Calculated properties

As dangling bond (backed by two Ga) with added NH2 near the interface of Al2O3 on As-terminated GaAs(001), 0.7 Å below the upper Al₂O₃/As-terminated GaAs(001) interface (interface 1), in the GaAs
functional: r2SCAN meta-GGA
remark: one site in one model; shallow levels aren't counted; a lower structure may be missing; the passivant also bonds to other atoms; a nearby site is lower; a lower state of another sort isn't counted
stable charge across the gap of GaAs: 0.00 e